Crystal & Case & Functional & Remark & Result \\
\hline
H/Si(110) surface, H-covered everywhere but the reaction site & reaction PH3(g) → PH2* + H* (dissociative adsorption; PH2 goes to the Si atom and H to the Ge atom) at two bonded surface atoms (bare Si and bare Ge), 1.25 nm² supercell & r²SCAN+rVV10 & this method missed its lab check on barriers & activation energy from the adsorbed state 0.72 eV; ETS − E(separated reactants) -0.40 eV; reverse activation barrier Ea(rev) 1.61 eV \\
a-InGaZnO (In:Ga:Zn = 3:1:1) & O atom (of a hydroxyl; neighbours In at 2.14 Å (which has 4 O), In at 2.25 Å (6 O), In at 2.40 Å (6 O); H at 0.990 Å; 0.99 Å from the defect) at interstitial H (charge +1; as a hydroxyl; nearest metals In at 2.6 Å, In at 2.7 Å, In at 2.8 Å, Ga at 2.8 Å and In at 3.0 Å), convolved with a 1 eV broadening function, energies calibrated on the observed peak of ZnO & r²SCAN with a full core hole & such values missed their lab check; a learned potential made the glass & O K-edge absorption onset at a cross section of 0.25 Mb 533.28 eV; centroid energy of the O K-edge absorption spectrum between 528 and 548 eV 539.12 eV; O K-edge NEXAFS peak position (1st of 2) 534.9 eV; O K-edge XAS peak position (peak 2 of 2) 538.6 eV \\
CF₄ on clean Ta-terminated θ-TaN(0001) & molecular adsorption, coverage 1.12 nm⁻² & r²SCAN+rVV10 & this method missed its lab check; the surface is metastable, as it has a lower form & adsorption energy, defined as E(adsorbate/surface) − E(surface) − E(free adsorbate) -0.20 eV \\
gas-phase dissociation SeH(OiPr)⁻ → SeH + OiPr⁻ & - & ωB97M-V//ωB97X-D3(BJ) & not checked against measurements & ΔE_diss(0 K) 1.03 eV \\